Simulation summary

We ran revPBE0 on Cu2HgAl2S5 (space group P1) (Cm order with 37% unlike pairs) (remark: doubtful: it includes the strain energy of another functional's geometry) and found that its relative energy taking the Cm atomic ordering with 68% unlike-species pairs as zero is 114.0 meV/atom.